{"compound": "FeAl6(001)/AlNbO4(001) stack", "method": "r²SCAN+rVV10 with HSE06 band edges", "remark": "this method failed a lab check: a barrier's change between two metals on one substrate", "barrier height Φ_Bn [eV]": 0.26, "barrier height Φ_Bp [eV]": 4.85}
{"compound": "TmAu(110)/Gd2O3(110) stack", "method": "r²SCAN+rVV10 with HSE06 band edges", "remark": "this method failed a lab check: a barrier's change between two metals on one substrate; 4f levels left out", "barrier height Φ_Bn [eV]": 0.81, "barrier height Φ_Bp [eV]": 4.58}